tetragonal SrTiO3 in I4/mcm, Mg on Ti's site next to interstitial H, charge -1, Cs symmetry
functional: PBEsol at r2SCAN's lattice
remark: the perfect host has unstable modes in r2SCAN
H-O bond distance at the defect site: 0.993 Å
H···O distance from the defect H atom to the nearest acceptor it points toward: 1.803 Å
interatomic distance d_Mg–O from the defect Mg, averaged over 4 adjacent O atoms: 2.007 Å

rhombohedral LaAlO3 in R-3c, Al-site Hf next to H at an interstitial site, C1 geometry, q = +1
functional: r2SCAN meta-GGA
remark: may depend on the cell's size and k-points
H-O bond distance at the defect site: 1.539 Å
net μ_spin: 1 μB

alpha-quartz GeO2 in P3121, vacancy of Ge next to interstitial H, charge 0, C1 symmetry
functional: HSE06 at r2SCAN's lattice
H-O bond distance at the defect site: 0.966 Å
H···O distance from the defect H atom to the nearest acceptor it points toward: 1.986 Å
oxygen–oxygen bond distance in the defect centre: 1.441 Å

wurtzite BeO in P63mc, vacancy of Be next to interstitial H, charge 0, C1 symmetry
functional: r2SCAN meta-GGA
H-O bond distance at the defect site: 0.987 Å
H···O distance from the defect H atom to the nearest acceptor it points toward: 2.037 Å
net μ_spin: 1 μB